{"formula": "Hf3ZrCl8", "sg": "R3m", "xc": "BEEF-vdW", "electron band mass [mₑ]": 0.73}
{"formula": "La2LiNbO6", "sg": "No. 14", "case": "+0.5% (001) biaxial strain", "xc": "HSE", "calculated band-gap energy [eV]": 5.06}
{"formula": "Gd3GaO", "sg": "Pm-3m", "case": "-2.4% uniaxial strain along [001]", "xc": "GGA-PBEsol", "remark": "not the ground state", "magnetization M [Bohr magnetons per atom]": 4.26}
{"formula": "Ba2LaO6Ta", "sg": "No. 148", "xc": "r²SCAN", "remark": "without LO-TO splitting", "highest phonon wavenumber at q = 0 (without LO–TO splitting) [cm^-1]": 785}
{"formula": "AlNi2Pd", "sg": "No. 123", "case": "under an applied pressure of 7.5 GPa", "xc": "r²SCAN+SOC", "N(E) within ~0.2 eV of EF [states/eV per atom]": 0.603, "largest atomic spin magnetic moment [μ_B]": 0.408, "largest orbital moment magnitude on any atom [μ_B]": 0.025}
{"formula": "ordered Mg0.2Cd0.2Zn0.6Se", "sg": "No. 160", "xc": "r²SCAN", "electron band mass [mₑ]": 0.14}
{"formula": "ClCsCuI", "sg": "No. 63", "xc": "r²SCAN", "mass density [g cm⁻³]": 4.448, "mean NN distance [Å]": 2.718, "unit-cell edge length a [Å]": 4.489, "lattice constant b [Å]": 15.79, "cell length c [Å]": 7.559, "mean bond length at the I site for 2-fold coordination [Å]": 2.609}
{"formula": "Ag2CdSe4", "sg": "No. 88", "case": "under an applied pressure of 4 GPa", "xc": "HSEsol", "remark": "doubtful: the cell's symmetry or starting geometry may have kept it from a lower structure", "V/N [Å^3/atom]": 20.9}
{"formula": "Cd5S4Se2Sn", "sg": "No. 164", "xc": "SCAN+rVV10", "remark": "doubtful: it includes the strain energy of another functional's geometry", "formation energy from the elements [eV/atom]": -0.62}
{"formula": "AgNaRb2Se4Ti", "sg": "No. 21", "case": "under an applied pressure of 4 GPa", "xc": "LDA", "V/N [Å^3/atom]": 25.4}
{"formula": "ordered AlP0.5As0.25Sb0.25", "sg": "No. 156", "xc": "GFN1-xTB (tight binding)", "B0 [GPa]": 70}
{"formula": "InCl2Br", "sg": "C2/m", "xc": "HSE06+D3", "maximum zone-centre vibrational frequency of the computational cell [cm^-1]": 279.9}
{"formula": "BiNb2Rh2Sb", "sg": "No. 115", "xc": "r²SCAN", "V/N [Å^3/atom]": 20.4}
{"formula": "PdRu", "sg": "No. 164", "xc": "GGA-PBEsol", "V/N [Å^3/atom]": 14.0}
{"formula": "Nb2TiSiC4", "sg": "P3m1", "xc": "GGA-PBEsol", "remark": "without LO-TO splitting", "highest phonon wavenumber at q = 0 (without LO–TO splitting) [cm^-1]": 703}
{"formula": "MoP3TaZr", "sg": "No. 146", "xc": "GGA-PBEsol", "elastic stiffness c44 [GPa]": 188.8, "ν (Hill average)": 0.237, "longitudinal wave velocity of the polycrystalline aggregate [km s⁻¹]": 6.647, "transverse acoustic velocity vT in polycrystalline form [km s⁻¹]": 3.901, "Debye characteristic temperature from elastic data [K]": 513.4}